bond scission of adsorbed SiH₃OH that gives SiH₂OH* and H* on ruthenium (0001) | rev-vdW-DF2 (remark: this method missed its lab check; it probably has a faster way to split; no saddle was found on the path; a reactant or product has no intact minimum) | E_max of the proposed path vs. gas-phase reactant -2.72 eV
the reaction ZnI2* → ZnI* + I* on Mo(110) | r²SCAN+rVV10//rev-vdW-DF2 (remark: the same calculation in rev-vdW-DF2 missed its lab check; the barrier may be far too high, as the path may not begin at the reactant's lowest pose; the path may not begin at the reactant's pose; no saddle, as the path falls straight to the products) | E_max of the proposed path vs. gas-phase reactant -3.28 eV